Task: estimate the DFT-PBEsol result for the Σ89 (13 3 0)[001] symmetric tilt grain boundary in bcc Mo (remark: not checked against measurements).
Answer: work of separation 5.00 J/m²

Q: What does DFT-PBEsol give for the N-decorated C54 TiSi2(001)/C54 TiSi2(001) interface (3.4 N atoms nm⁻²) (bottom layer first, close-packed atomic rows parallel, lattice parameters ordered a < b < c) (remark: the same calculation in r2SCAN missed its lab check; an idealized interface)?
A: The work of separation (at the weakest cut) is 3.15 J/m².

Q: What does RPBE give for the bcc W Σ11[1-10](332) symmetric tilt GB (remark: not checked against measurements)?
A: The work of separation is 4.56 J/m².

Task: estimate the DFT (r2SCAN) result for the fcc Rh Σ25(710)[001] STGB (remark: not checked against measurements).
Answer: work of separation 3.97 J/m²

Task: estimate the DFT (r2SCAN) result for the face-centred cubic Ir(111) / S / face-centred cubic Ir(111) stack with S at 3.5 × 10¹⁴ cm⁻² (from the lower lead upward, close-packed rows aligned, the leads mutually twinned) (remark: this method missed its lab check; an idealized interface; the parted faces rebuild).
Answer: work of separation (at the weakest cut) 3.39 J/m²

Q: What does RPBE give for (10-16)[1-210] STGB in hcp Re (remark: not checked against measurements; may depend on the cell's size)?
A: The work of separation is 4.43 J/m².

Task: estimate the RPBE result for (10-12)[1-210] STGB in hcp Ru (remark: not checked against measurements).
Answer: work of separation 4.80 J/m²

Q: What does r2SCAN+rVV10 give for the coincidence interface of Si-terminated CoSi2(111) with N-terminated wurtzite AlN(000-1) (lattices matched 9:13 by surface cells, in-plane rotation 13.9°, AlN lattice strained to fit by 0.7% and 0.7%) (remark: the same calculation in r2SCAN missed its lab check; an idealized interface)?
A: The work of separation (each face keeping its interfacial atoms) is 3.73 J/m².

Task: estimate the hybrid DFT (HSE06) result for the (110) twin boundary in the monoclinic phase of ZrO2 (remark: not checked against measurements; a lower structure may exist; the work of separation may be too high; may not be converged).
Answer: work of separation 2.64 J/m²

Task: estimate the RPBE result for a contact between two (110) faces of WSi2 in the C11b structure separated by 7.1 oxygen atoms per square nanometre (stack given from the bottom upwards, close-packed rows aligned) (remark: the same calculation in r2SCAN missed its lab check; an idealized interface; a lower structure may exist).
Answer: work of separation (at the weakest cut) 1.55 J/m²

Q: What does DFT-PBEsol give for the Σ57 (871)[-111] symmetric tilt grain boundary in fcc Al (remark: not checked against measurements; the work of separation may be too high; may not be converged; may depend on the cell's size)?
A: The work of separation is 1.97 J/m².

Task: estimate the hybrid DFT (HSE06) result for the diamond-structure Si asymmetric tilt GB (Σ = 3, GB planes (77-5) and (-1 -1 11), tilt axis [1-10]) (remark: not checked against measurements; a lower structure may exist; may not be converged; may depend on the cell's size).
Answer: work of separation 2.46 J/m²

Q: What does DFT-PBEsol give for the Σ11 (441)/(-2-25)[1-10] asymmetric tilt grain boundary in CsCl-type RuAl (remark: not checked against measurements)?
A: The work of separation is 3.97 J/m².

Q: What does RPBE give for the Σ17 (530)[001] symmetric tilt grain boundary in bcc Ta (remark: not checked against measurements)?
A: The work of separation is 3.42 J/m².

Task: estimate the DFT-PBEsol result for the (012) twin boundary in MnP-type NiSi (remark: not checked against measurements; the cut leaves faces that lie above the crystal's plain ones).
Answer: work of separation 3.27 J/m²

Q: What does DFT (r2SCAN) give for the Σ3 (22-1)/(001)[1-10] asymmetric tilt grain boundary in rock-salt TaC (remark: not checked against measurements; may not be converged)?
A: The work of separation is 3.37 J/m².

Q: What does DFT (r2SCAN) give for the Σ29 (423)[11-2] symmetric tilt grain boundary in rock-salt TiN (remark: not checked against measurements)?
A: The work of separation is 3.20 J/m².

Task: estimate the DFT (r2SCAN) result for the Σ27 (115)[1-10] symmetric tilt grain boundary in diamond-cubic C (remark: not checked against measurements; a lower structure may exist).
Answer: work of separation 7.95 J/m²

Task: estimate the RPBE result for the Σ9 (221)[1-10] symmetric tilt boundary in fcc Cu (remark: not checked against measurements).
Answer: work of separation 1.83 J/m²

Q: What does DFT-PBEsol give for the Σ19 (116)[1-10] symmetric tilt grain boundary in CsCl-type RhAl (remark: not checked against measurements)?
A: The work of separation is 4.14 J/m².

Q: What does DFT-PBEsol give for the Σ3 (112)[1-10] symmetric tilt grain boundary in fluorite NiSi2 (remark: not checked against measurements)?
A: The work of separation is 2.47 J/m².

Q: What does DFT-PBEsol give for the Σ35 (513)[11-2] symmetric tilt grain boundary in rock-salt ZrN (remark: not checked against measurements)?
A: The work of separation is 2.89 J/m².

Task: estimate the DFT-PBEsol result for the Σ37 (43-70) twin boundary in WC-type TaN (remark: not checked against measurements).
Answer: work of separation 4.68 J/m²

Task: estimate the DFT-PBEsol result for the (22-41)[1-100] symmetric tilt grain boundary in hcp Hf (remark: not checked against measurements; the work of separation may be too high; may not be converged; may depend on the cell's size).
Answer: work of separation 3.54 J/m²